Simulation summary

| compound | space group | system | theory | remark | result |
|---|---|---|---|---|---|
| Sr2ZrSnO6 | P4/mbm, no. 127 | - | LDA | doubtful: it includes the strain energy of another functional's geometry | energy of formation -3.18 eV per atom |
| Cr2Zr2C3Si | P3m1, no. 156 | constrained to the Cr2Nb2C3Si lattice | LDA | - | calculated band gap 0.00 eV |
| W3S5Se | - | ultrathin sheet, ε = +2.25% along the shortest lattice translation, zero transverse strain | GFN1-xTB (tight binding) | - | energy relative to the unstrained cell 5.137 meV/atom; uniaxial stress, positive in tension 2.367 N/m |
| LiAgCl2 | R3m | - | PBEsol | - | energy of formation -1.13 eV per atom |
| CePt2Si2 | P4/nmm, no. 129 | - | PBEsol | - | energy of formation -1.12 eV per atom |
| MgZn5Se3Te3 | P3m1, no. 156 | - | PBE+U | - | volume 26.7 Å³ per atom |
| Zn3SiSe | P3m1, no. 156 | - | LDA | - | energy of formation 0.05 eV per atom |
| MoSSe | - | ultrathin sheet | PBE | doubtful | ionization potential 5.24 eV |
| Eu2CrMnSb4 | Imm2, no. 44 | - | r2SCAN | - | volume 26.4 Å³ per atom |
| ordered Hf0.5Ti0.5O2 | I41md, no. 109 | at 15 gigapascals | LDA | - | calculated smallest direct gap 2.701 eV |
| YAl3O6 | R3, no. 146 | - | MACE-MPA-0+D3(BJ) (machine-learned potential) | - | elastic constant C44 94.31 GPa; Poisson's ratio (Hill average) 0.274; longitudinal speed of sound in a polycrystal 8.509 km/s; transverse speed of sound in a polycrystal 4.747 km/s; elastic Debye temperature 738.1 K |
| SiI3 | C2/m | on the lattice of SiBr3 | LDA | - | lowest optical phonon at the zone centre (negative if imaginary) 36.17 cm⁻¹ |
| InNbO4 | P2/c, no. 13 | sheared by +1.8% between the [001] and [010] axes | HSE06@PBE | - | calculated smallest direct gap 5.165 eV |
| W6Cr7 | R-3m, no. 166 | biaxial ε∥ = +1.5%, (0001) plane | PBEsol | doubtful: the average over energy may be far from the value at the Fermi level itself, and can even change the other way | density of states within about 0.4 eV of the Fermi level 1.098 states/eV per atom |
| Ba3Sn2TiO9 | P4/mmm, no. 123 | (100) in-plane biaxial strain of +1.6%, no out-of-plane cell relaxation | r2SCAN | - | mean distance to the nearest neighbour 2.210 Å; shortest distance from Sn to its first shell of neighbours 2.048 Å; longest distance from Sn to its first shell of neighbours 2.131 Å |
| Mg2CdZnO4 | P3m1, no. 156 | P3m1 site ordering, fraction of unlike pairs = 40% | MACE-MPA-0 (machine-learned potential) | - | volume 13.3 Å³ per atom |